Simulation summary

Compound	Space group	Functional	Result
EuZr(BO3)2	R-3	r²SCAN	quadrupole coupling size (Zr) 8.31 MHz; highest NQR line (Zr) 2.49 MHz; field gradient Vzz (B) 2.70 ×10²¹ V/m²; field gradient's asymmetry (B) 0.00; quadrupole coupling size (B) 2.65 MHz; highest NQR line (B) 1.33 MHz
Zn2Ta2VO8	C2/c	r2SCAN+U	bulk over shear modulus 2.79; longitudinal sound speed 5.44 km/s; transverse sound speed 2.68 km/s; mean sound speed 3.01 km/s; Debye temperature 398 K; minimum lattice thermal conductivity 1.2 W/(m K)